Simulation summary

polar orthorhombic ZrO$_{2}$ (space group 29) with cation-site Sb at 18.8% and compensating O vacancies on 4.69% of the O sublattice, zero stress, single Zr$_{26}$Sb$_{6}$O$_{61}$ SQS, single domain, axis 1 ∥ long axis, axis 3 ∥ P (fluorite reference)
functional: PBEsol
remark: not checked against measurements; uncertain, as one strain is very soft
piezoelectric charge coefficient (d33): -1.2 pm/V
piezoelectric charge coefficient (d31): -4.3 pm/V
piezoelectric charge coefficient (d32): -3.0 pm/V
piezoelectric charge coefficient (d15): -7.4 pm/V
piezoelectric charge coefficient (d24): 7.0 pm/V

In-doped wurtzite AlN with In on 8.33% of cation sites, no applied stress, one SQS realization with cell contents Al$_{44}$In$_{4}$N$_{48}$, uniformly poled (one domain)
functional: r2SCAN+rVV10
remark: this method missed its lab check
piezoelectric charge coefficient (d33): 5.1 pm/V
piezoelectric charge coefficient (d31): -2.2 pm/V
piezoelectric charge coefficient (d15): -3.0 pm/V
effective piezoelectric coefficient d33,f of a clamped film along c: 3.87 pm/V

charge-compensated La/Ti co-doped polar orthorhombic HfO$_{2}$ (Pca2_1) with La on 12.5% and Ti on 6.25% of cation sites and vacancies on 3.12% of O sites, zero stress, single Hf$_{26}$La$_{4}$Ti$_{2}$O$_{62}$ SQS, single domain, axis 1 ∥ long axis, axis 3 ∥ P (fluorite reference)
functional: PBEsol
remark: not checked against measurements; the polar phase is strongly distorted; uncertain, as one strain is very soft; functionals disagree widely
piezoelectric charge coefficient (d33): -5.0 pm/V

B-doped wurtzite AlN with B on 4.17% of cation sites, no applied stress, one SQS realization with cell contents Al$_{46}$B$_{2}$N$_{48}$, uniformly poled (one domain)
functional: r2SCAN+rVV10
remark: this method missed its lab check
piezoelectric charge coefficient (d33): 4.8 pm/V
piezoelectric charge coefficient (d31): -2.0 pm/V
piezoelectric charge coefficient (d15): -2.2 pm/V
effective piezoelectric coefficient d33,f of a clamped film along c: 3.74 pm/V

Sc-doped wurtzite GaN with Sc on 41.7% of cation sites, filling adjacent (0001) planes one after another, Ga$_{28}$Sc$_{20}$N$_{48}$ periodic cell, no epitaxial constraint, relaxed lattice, free of domain walls
functional: LDA
remark: the same calculation in r2SCAN+rVV10 missed its lab check
piezoelectric charge coefficient (d33): 7.4 pm/V
piezoelectric charge coefficient (d31): -3.2 pm/V
piezoelectric charge coefficient (d15): -6.0 pm/V
effective piezoelectric coefficient d33,f of a clamped film along c: 4.33 pm/V

non-centrosymmetric orthorhombic ZrO$_{2}$ (Pca2_1) with a cation-site Y fraction of 12.5%, a compensating O-site vacancy fraction of 3.12% and dopant clustering on adjacent sites, at zero stress, Zr$_{28}$Y$_{4}$O$_{62}$ supercell without domain walls, tensor axes: 1 long axis, 3 along P (P = 0 in fluorite)
functional: LDA
remark: not checked against measurements; the polar phase is strongly distorted
piezoelectric charge coefficient (d33): -0.4 pm/V
piezoelectric charge coefficient (d31): 2.8 pm/V
piezoelectric charge coefficient (d32): -2.5 pm/V
piezoelectric charge coefficient (d15): 4.3 pm/V
piezoelectric charge coefficient (d24): 14.1 pm/V
effective piezoelectric coefficient d33,f of a clamped film along c: -0.50 pm/V

polar orthorhombic (Pca21) Hf0.5Zr0.5O2 with Sn on 18.8% of the cation sites, stress-free, one quasi-random Hf13Zr13Sn6O64 cell, single domain, axis 1 the long one and 3 along the polarization as counted from fluorite
functional: r2SCAN
remark: not checked against measurements; uncertain, as one strain is very soft
piezoelectric charge coefficient (d33): -5.9 pm/V
piezoelectric charge coefficient (d31): -22.1 pm/V
piezoelectric charge coefficient (d32): -0.1 pm/V
piezoelectric charge coefficient (d15): -12.7 pm/V
piezoelectric charge coefficient (d24): 4.2 pm/V

wurtzite Al0.75Sc0.25N with Zn on 8.33% of the cation sites and Ti on 8.33% of the cation sites, stress-free, one quasi-random Al28Sc12Ti4Zn4N48 cell, single domain
functional: HSE06
remark: the same calculation in r2SCAN+rVV10 missed its lab check
piezoelectric charge coefficient (d33): 19.3 pm/V
piezoelectric charge coefficient (d31): -6.9 pm/V
piezoelectric charge coefficient (d15): -2.3 pm/V
effective piezoelectric coefficient d33,f of a clamped film along c: 10.96 pm/V

non-centrosymmetric orthorhombic ZrO$_{2}$ (Pca2_1) with a cation-site La fraction of 12.5%, a compensating O-site vacancy fraction of 3.12% and dopant clustering on adjacent sites, at zero stress, Zr$_{28}$La$_{4}$O$_{62}$ supercell without domain walls, tensor axes: 1 long axis, 3 along P (P = 0 in fluorite)
functional: PBEsol
remark: not checked against measurements; the polar phase is strongly distorted; uncertain, as one strain is very soft
piezoelectric charge coefficient (d33): 4.1 pm/V
piezoelectric charge coefficient (d31): 5.2 pm/V
piezoelectric charge coefficient (d32): -4.6 pm/V
piezoelectric charge coefficient (d15): 10.9 pm/V
piezoelectric charge coefficient (d24): 18.1 pm/V

polar orthorhombic (Pca21) Hf$_{0.25}$Zr$_{0.75}$O$_{2}$ with Ce on 6.25% of the cation sites, zero stress, single Zr$_{23}$Hf$_{7}$Ce$_{2}$O$_{64}$ SQS, single domain, axis 1 ∥ long axis, axis 3 ∥ P (fluorite reference)
functional: HSE06
remark: not checked against measurements
piezoelectric charge coefficient (d33): -1.8 pm/V
piezoelectric charge coefficient (d31): -4.2 pm/V
piezoelectric charge coefficient (d32): -2.3 pm/V
piezoelectric charge coefficient (d15): -3.7 pm/V
piezoelectric charge coefficient (d24): 6.9 pm/V
effective piezoelectric coefficient d33,f of a clamped film along c: -3.69 pm/V

wurtzite AlN alloyed with Mg and Si at 8.33% and 8.33% of the cation sites, respectively, no applied stress, one SQS realization with cell contents Al$_{40}$Mg$_{4}$Si$_{4}$N$_{48}$, uniformly poled (one domain)
functional: HSE06
remark: the same calculation in r2SCAN+rVV10 missed its lab check
piezoelectric charge coefficient (d33): 5.5 pm/V
piezoelectric charge coefficient (d31): -2.3 pm/V
piezoelectric charge coefficient (d15): -2.7 pm/V
effective piezoelectric coefficient d33,f of a clamped film along c: 4.18 pm/V

charge-compensated Gd/Sc co-doped polar orthorhombic Hf$_{0.5}$Zr$_{0.5}$O$_{2}$ (Pca2_1) with Gd on 6.25% and Sc on 6.25% of cation sites and vacancies on 3.12% of O sites, zero stress, single Hf$_{14}$Zr$_{14}$Gd$_{2}$Sc$_{2}$O$_{62}$ SQS, single domain, axis 1 ∥ long axis, axis 3 ∥ P (fluorite reference)
functional: r2SCAN
remark: not checked against measurements; the polar phase is strongly distorted; functionals disagree widely
piezoelectric charge coefficient (d33): 0.2 pm/V
effective piezoelectric coefficient d33,f of a clamped film along c: 0.11 pm/V